First-principles data

Within r²SCAN molecular dynamics, one impact of a neutral 25 eV H atom on bare amorphous InGaZnO4 (normally incident, aim offset 0.1 Å from the highest In atom, line passing O (at the top) at 1.69 Å and In (1.2 Å below the top) at 0.10 Å, slab 0 K) (remark: the pseudopotentials make the closest collision's repulsion too high; one trajectory, not a mean; a learned potential made the glass) is found to have a H projectile depth at deepest penetration (from the topmost host atom, positive downward) of 0.37 Å, a distance of closest approach between the projectile and any Ga atom of 3.01 Å, a distance of closest approach between the projectile and any In atom of 0.82 Å, a distance of closest approach between the projectile and any O atom of 1.70 Å, a maximum recoil energy Er,max of O slab atoms of 0.14 eV and a maximum recoil energy Er,max of In slab atoms of 0.84 eV.